Within HSE, ordered Ga0.5Al0.5Sb (No. 160) (+2.4% biaxial strain parallel to (0001), zero out-of-plane strain) is found to have a calculated VBM–CBM gap of 0.51 eV.

Within HSE12, V8Au (I4/mmm) (+2% biaxial strain in the (001) plane, other dimensions held) is found to have a calculated VBM–CBM gap of 0.00 eV.

YGaO2S (No. 99) (using the YAlO2S cell parameters) was studied in DD-RSH-CAM, where its calculated VBM–CBM gap equals 4.57 eV.

Ti3V3C4Si2 (P3m1) was studied in HSE, where its calculated VBM–CBM gap equals 0.00 eV.

Within HSE, W2Mo2GeSi7 (P4mm) is found to have a calculated VBM–CBM gap of 0.00 eV.

Within HISS+SOC, HfAgCuIn (F-43m) is found to have a calculated VBM–CBM gap of 0.00 eV.

Within HSE, CsCo2P2 (No. 139) (uniaxially strained by +0.8% along [001]) is found to have a calculated VBM–CBM gap of 0.00 eV.

3R-WS2 (+3.6% shear, axes [11-20] and [1-100]) was studied in r2SCAN+D3(BJ), where its calculated VBM–CBM gap equals 1.14 eV. In experiments on unstrained WS2 (3R, R3m), the optical gap is 2.07 eV.

Ta2Nb2CN (No. 156) ((11-20)-plane biaxial strain: -2%) was studied in HSE12s+SOC, where its calculated VBM–CBM gap equals 0.00 eV.

ordered CdTe0.75Se0.25 (No. 38) was studied in RS-DDH, where its calculated VBM–CBM gap equals 1.41 eV.

Cd3SnS3Se (No. 160) (using the Pb3SnS3Se cell parameters) was studied in LDA, where its calculated VBM–CBM gap equals 0.25 eV.

In2Al2PAs3 (No. 156) ((10-10)-plane biaxial strain: +2.4%) was studied in HSE, where its calculated VBM–CBM gap equals 1.10 eV.

Within optB88-vdW, V2In (No. 139) (uniaxially strained by -1.5% along [001]) is found to have a calculated VBM–CBM gap of 0.00 eV.

RbAlS2 (Ama2) was studied in SG4, where its calculated VBM–CBM gap equals 3.37 eV.

Within r²SCAN, ordered Ba0.5Sr0.5Te (No. 123) (uniaxially strained by -1% along [001]) is found to have a calculated VBM–CBM gap of 2.01 eV.

NaSbSe2 (No. 166) (using the NaGdSe2 cell parameters) was studied in r²SCAN, where its calculated VBM–CBM gap equals 0.82 eV. As measured, unstrained NaSbSe2 (Fm-3m) has a band gap of 1.3 eV (298 K, approximate).